{"compound": "orthorhombic TiCu5", "space_group": "No. 65", "method": "BEEF-vdW", "theoretical band gap [eV]": 0.0}
{"compound": "orthorhombic La2Y2GePTe2", "space_group": "No. 65", "system": "(3+3) SL", "method": "optB88-vdW", "density of states within about 0.4 eV of the Fermi level [states/eV per atom]": 0.323}
{"compound": "BaScN3", "space_group": "Pm-3m", "method": "r²SCAN", "remark": "doubtful", "formation energy [eV/atom]": 0.0}
{"compound": "orthorhombic Ba2Zn4Si3Ge", "space_group": "No. 38", "method": "GGA-PBEsol", "formation energy [eV/atom]": -0.4}
{"compound": "orthorhombic V2FeRu", "space_group": "No. 47", "system": "(3+3) SL", "method": "TM", "magnetic moment [μB/atom]": 0.3}
{"compound": "tetragonal Cr4Mn6AlIn", "space_group": "No. 123", "system": "(1+1) SL", "method": "r²SCAN", "formation energy [eV/atom]": 0.3}
{"compound": "CaTlSCl", "system": "sheet", "method": "HSE06+BSE", "binding energy of the lowest direct exciton [eV]": 1.282, "energy of the lowest bright exciton [eV]": 2.738}
{"compound": "tetragonal CsRbCd2Sb2", "space_group": "No. 99", "method": "GGA-PBEsol", "volume [Å³/atom]": 34}